{"formula": "reaction Cu(hfac)(cod)* → Cu(cod)* + hfac* on Al-terminated θ-CuAl2(001) precovered with 1.6 hfac per nm²", "case": "1.83 nm² cell, cod: 1,5-cyclooctadiene, hfac: hexafluoroacetylacetonate", "xc": "rev-vdW-DF2", "remark": "this method missed its lab check on clean surfaces' barriers; the surface itself rearranges; the layer rearranges into a higher form than its reference, and a lower one may exist; an adsorbed state may be short-lived; it may split as it lands; the barrier may be far too high, as the path may not begin at the reactant's lowest pose", "activation barrier from the adsorbed reactant [eV]": 1.05}